Simulation summary

Within GGA-PBEsol, the TiCuSn<sub>4</sub>(101) surface [P4/mcc, tetragonal] (4.2 Å thick film) is found to have an avg. NN distance r<sub>NN</sub> of 2.660 Å, a distance between the top and bottom atomic planes of the slab of 2.732 Å and a minimum interatomic distance of 2.548 Å. The (101) surface of Y2Ti2O5S2 [I4/mmm] (3.7 Å film) was studied in HSE, where its avg. NN distance r<sub>NN</sub> equals 2.062 Å, its distance between the top and bottom atomic planes of the slab equals 3.038 Å and its minimum interatomic distance equals 1.734 Å. Within HSE, the (100) surface of K2CN2 [C2/m] (10.9 Å film) is found to have an avg. NN distance r<sub>NN</sub> of 1.847 Å, a distance between the top and bottom atomic planes of the slab of 10.21 Å and a minimum interatomic distance of 1.228 Å. the Hf<sub>2</sub>TiSiC<sub>4</sub>(11-20) surface [P3m1, trigonal] (6.8 Å thick film) was studied in HSE, where its avg. NN distance r<sub>NN</sub> equals 1.968 Å, its distance between the top and bottom atomic planes of the slab equals 5.357 Å and its minimum interatomic distance equals 1.816 Å. the Ca<sub>2</sub>BN<sub>2</sub>Cl(001) surface [Pnma, orthorhombic] (13.4 Å thick film) was studied in r²SCAN, where its avg. NN distance r<sub>NN</sub> equals 1.870 Å, its distance between the top and bottom atomic planes of the slab equals 12.13 Å and its minimum interatomic distance equals 1.312 Å. Within HSE, the (010) surface of Zr2TiGeO8 [Imm2] (9.9 Å film) is found to have an avg. NN distance r<sub>NN</sub> of 1.878 Å, a distance between the top and bottom atomic planes of the slab of 9.256 Å and a minimum interatomic distance of 1.720 Å. the Hf<sub>5</sub>Ru<sub>4</sub>Zn(110) surface [P4/mmm, tetragonal] (9.1 Å thick film) was studied in r²SCAN, where its avg. NN distance r<sub>NN</sub> equals 2.710 Å, its distance between the top and bottom atomic planes of the slab equals 6.958 Å and its minimum interatomic distance equals 2.616 Å. the V<sub>3</sub>B<sub>4</sub>(010) surface [Immm, orthorhombic] (7.5 Å thick film) was studied in r²SCAN, where its avg. NN distance r<sub>NN</sub> equals 1.930 Å, its distance between the top and bottom atomic planes of the slab equals 6.177 Å and its minimum interatomic distance equals 1.713 Å. The (100) surface of CaYAgS3 [P21/m] (21.9 Å film) was studied in HSE, where its avg. NN distance r<sub>NN</sub> equals 2.618 Å, its distance between the top and bottom atomic planes of the slab equals 20.63 Å and its minimum interatomic distance equals 2.440 Å. The (100) surface of BaAu2SnSb [I-4m2] (7.1 Å film) was studied in r²SCAN, where its avg. NN distance r<sub>NN</sub> equals 2.929 Å, its distance between the top and bottom atomic planes of the slab equals 5.246 Å and its minimum interatomic distance equals 2.731 Å. Within GGA-PBEsol, the MnCu<sub>2</sub>Zn<sub>6</sub>(010) surface [C2/m, monoclinic] (7.6 Å thick film) (remark: not the ground state) is found to have an avg. NN distance r<sub>NN</sub> of 2.562 Å, a distance between the top and bottom atomic planes of the slab of 5.712 Å and a minimum interatomic distance of 2.520 Å. A (110) slab of altaite (PbTe) (9.1 Å thick film) was studied in r²SCAN, where its avg. NN distance r<sub>NN</sub> equals 3.060 Å, its distance between the top and bottom atomic planes of the slab equals 7.165 Å and its minimum interatomic distance equals 3.053 Å. the Pb<sub>3</sub>SeTe<sub>2</sub>(110) surface [P4/nmm, tetragonal] (9.6 Å thick film) was studied in HSE, where its avg. NN distance r<sub>NN</sub> equals 3.099 Å, its distance between the top and bottom atomic planes of the slab equals 6.488 Å and its minimum interatomic distance equals 2.947 Å. The (100) surface of ScSeS [P21] (11.0 Å film) was studied in r²SCAN, where its avg. NN distance r<sub>NN</sub> equals 2.462 Å, its distance between the top and bottom atomic planes of the slab equals 10.05 Å and its minimum interatomic distance equals 2.379 Å. the Sc<sub>2</sub>RuPd(110) surface [P4/mmm, tetragonal] (9.1 Å thick film) was studied in r²SCAN, where its avg. NN distance r<sub>NN</sub> equals 2.706 Å, its distance between the top and bottom atomic planes of the slab equals 6.922 Å and its minimum interatomic distance equals 2.618 Å. Within r2SCAN+D3(BJ), a two-dimensional crystal of HfSn<sub>2</sub>S<sub>4</sub>Se<sub>2</sub> [C2/m, monoclinic] (N = 2 layers) is found to have an avg. NN distance r<sub>NN</sub> of 2.595 Å, a vertical height h between the lowest and highest atoms of 9.358 Å and an average interlayer distance d of 6.095 Å. the Li<sub>2</sub>O(001) surface [P4<sub>2</sub>/mnm, tetragonal] (10.7 Å thick film) was studied in HSE, where its avg. NN distance r<sub>NN</sub> equals 1.833 Å, its distance between the top and bottom atomic planes of the slab equals 9.003 Å and its minimum interatomic distance equals 1.742 Å. A two-dimensional crystal of AgSb<sub>2</sub>F<sub>12</sub> [P-1, triclinic] (1-layer) was studied in r2SCAN+D3(BJ), where its avg. NN distance r<sub>NN</sub> equals 1.912 Å, its vertical height h between the lowest and highest atoms equals 7.524 Å, its cell length a equals 5.061 Å and its b-axis length equals 5.431 Å. The (100) surface of V4Mo5 [I4/mmm] (9.1 Å film) was studied in r²SCAN, where its avg. NN distance r<sub>NN</sub> equals 2.571 Å, its distance between the top and bottom atomic planes of the slab equals 7.673 Å and its minimum interatomic distance equals 2.486 Å. the BaNiGe<sub>2</sub>(11-20) surface [R-3m, rhombohedral] (4.1 Å thick film) was studied in r²SCAN, where its avg. NN distance r<sub>NN</sub> equals 2.619 Å, its distance between the top and bottom atomic planes of the slab equals 2.513 Å and its minimum interatomic distance equals 2.346 Å. the PtAu<sub>3</sub>(11-20) surface [P-6m2, hexagonal] (4.2 Å thick film) was studied in r²SCAN, where its avg. NN distance r<sub>NN</sub> equals 2.721 Å, its distance between the top and bottom atomic planes of the slab equals 2.808 Å and its minimum interatomic distance equals 2.496 Å. The (100) surface of Ti2Pt [I4/mmm] (6.3 Å film) was studied in r²SCAN, where its avg. NN distance r<sub>NN</sub> equals 2.574 Å, its distance between the top and bottom atomic planes of the slab equals 4.584 Å and its minimum interatomic distance equals 2.557 Å. the Ca<sub>2</sub>Pt<sub>2</sub>Cd(010) surface [Immm, orthorhombic] (5.8 Å thick film) was studied in r²SCAN, where its avg. NN distance r<sub>NN</sub> equals 2.716 Å, its distance between the top and bottom atomic planes of the slab equals 4.832 Å and its minimum interatomic distance equals 2.539 Å. the AuSn<sub>3</sub>Sb(001) surface [P2<sub>1</sub>/c, monoclinic] (5.9 Å thick film) was studied in r²SCAN, where its avg. NN distance r<sub>NN</sub> equals 2.855 Å, its distance between the top and bottom atomic planes of the slab equals 4.068 Å and its minimum interatomic distance equals 2.751 Å.